Simulation summary

With PET-OMat-S (machine-learned potential), we obtain for a (110) slab of B2 PdAl (6.5 Å film) a surface energy γ of 1.1 J/m^2.
With LDA, we obtain for the (0001) surface of TaSi (space group P63/mmc) (19.7 Å film) (remark: doubtful) a density of states N(E) averaged over approximately EF ± 0.2 eV of 0.572 states/eV per atom.
With revPBE+D3(BJ), we obtain for a zinc-for-gallium substitution (ZnGa) (site 2 of 4) in Ca3Ga8 (space group Immm) (12.5% Zn) a density of states N(E) averaged over approximately EF ± 0.4 eV of 0.351 states/eV per atom.
Calculations on the (11-20) surface of Ba2Ag2CS (space group P-6m2) (6.4 Å film) with PBEsol yield a calculated band gap of 0.0 eV.
Calculations on a 2D sheet of AsSbSe2Te (space group R3m) (2 layers) with PBE+D3 (remark: doubtful) yield an electron affinity (EA) of 4.8 eV.
Calculations on a (10-10) slab of delafossite CuInO2 (5.7 Å film) with LDA (remark: doubtful: it includes the strain energy of another functional's geometry) yield a surface energy γ of 1.5 J/m^2.
With PBE, we obtain for a (100) slab of ordered TiSi0.5Ge0.5 (space group C2/m) (8.9 Å film) a calculated band gap of 0.0 eV.
Calculations on a neutral native nitrogen interstitial (N_i) in ordered Ga0.2Al0.8N (space group C2/m) (30-atom cell) with PBE+D3(BJ) yield a net spin magnetization integrated over the cell of 1 μ_B and a maximum local spin moment of 0.280 μ_B.
With WC, we obtain for HfSnGe2O8 (space group C222) (remark: doubtful: it includes the strain energy of another functional's geometry) a ΔE_mix vs. I-4m2 SnGeO4 and I-4m2 HfGeO4 of 4.716 meV/atom.
Calculations on Pt3Ni5Si8 (space group Pm) with PET-OMat-S (machine-learned potential) yield a VRH shear modulus G of 66.88 GPa, a VRH Young's modulus of 177.2 GPa and a Poisson's ratio from the Hill-averaged bulk and shear moduli of 0.325.
Calculations on a (110) slab of NiSi2 (space group Fm-3m) (5.8 Å film) with LDA (remark: doubtful: it includes the strain energy of another functional's geometry) yield a surface energy γ of 1.7 J/m^2.
With PET-MAD-S 1.6 (machine-learned potential), we obtain for SnGeSc2Te5 (space group Cm) a highest zone-center phonon frequency of the computed cell of 210.7 1/cm.
With PBE, we obtain for a (11-20) slab of HfNbCN (space group P-6m2) (3.7 Å film) (remark: doubtful: it includes the strain energy of another functional's geometry) a surface energy γ of 1.7 J/m^2.
With HSE06@PBE, we obtain for a 2D sheet of 1T-HfS2 (space group P-3m1) (2 layers) a calculated min. direct gap of 3.060 eV.
Calculations on a 2D sheet of GeBi2Te4 (space group R-3m) (1 layer) with r²SCAN (remark: doubtful: it includes the strain energy of another functional's geometry) yield a heat of formation of -0.2 eV atom⁻¹.
With PBEsol+D3, we obtain for a neutral nitrogen vacancy defect (VN) in wurtzite AlN (under -0.5% of biaxial strain in the (0001) plane, 36-atom cell, N-rich) (remark: doubtful: it includes the strain energy of another functional's geometry) an E_f of 6.6 eV.